Simulation summary

| crystal | space group | system | method | remark | result |
|---|---|---|---|---|---|
| ZrTaWN3 | P3m1 | at 10 GPa | PBEsol | - | average DOS within approximately ±0.2 eV of the Fermi level 0.416 states/eV per atom |
| Co2ReGa | Fm-3m, #225 | - | PBEsol | doubtful | average DOS within approximately ±0.2 eV of the Fermi level 0.997 states/eV per atom; modulus of rigidity (Hill average) 42.45 GPa; Young's modulus (Voigt–Reuss–Hill average) 120.3 GPa; Poisson's ratio (Hill) 0.417 |
| LiCu2Zn | P4/mmm, #123 | - | r2SCAN | - | average DOS within approximately ±0.2 eV of the Fermi level 0.278 states/eV per atom; ⟨vF⟩ 10.81 10⁵ m/s |
| LiLaZn4Ge4 | P4mm, #99 | -1.5% uniaxial strain along [110] | PBEsol | - | average DOS within approximately ±0.2 eV of the Fermi level 0.187 states/eV per atom; ΔE vs. the undeformed cell 0.496 meV/atom; uniaxial stress σ (positive in tension) -0.925 GPa |
| Co4SiGe3 | Cm, #8 | - | PBE+rVV10L | - | average DOS within approximately ±0.2 eV of the Fermi level 0.518 states/eV per atom |
| CuS2 | Pnnm, #58 | - | r2SCAN+D3(BJ) | - | average DOS within approximately ±0.2 eV of the Fermi level 0.410 states/eV per atom |
| AgSi2 | I4/mcm, #140 | on the lattice of CuSi2 | optB86b-vdW | - | average DOS within approximately ±0.2 eV of the Fermi level 0.427 states/eV per atom |
| eta2-AlCu | C2/m, #12 | +1.2% biaxial strain in the (100) plane | AM05 | - | average DOS within approximately ±0.2 eV of the Fermi level 0.215 states/eV per atom |
| Au3CuSn4 | P2/m, #10 | -2.4% biaxial strain in the (010) plane, other dimensions held | r2SCAN | - | average DOS within approximately ±0.2 eV of the Fermi level 0.302 states/eV per atom; average in-plane normal stress (+ tensile, − compressive) -5.488 GPa |
| Mn2CoPdNi4 | Pmmm, #47 | on the lattice of Mn2PtPdNi4 | PBEsol | - | average DOS within approximately ±0.2 eV of the Fermi level 1.110 states/eV per atom; spin polarization near EF 0.13 %; maximum local spin moment 3.248 μ_B |
| CeRuPO | P4/nmm | - | r2SCAN+rVV10 | doubtful: the average over energy may be far from the value at the Fermi level itself, and can even change the other way | average DOS within approximately ±0.2 eV of the Fermi level 0.636 states/eV per atom; spin polarization near EF 71.25 % |
| alpha-TiO | C2/m, #12 | -1% biaxial strain in the (001) plane | LDA | doubtful | average DOS within approximately ±0.2 eV of the Fermi level 0.398 states/eV per atom |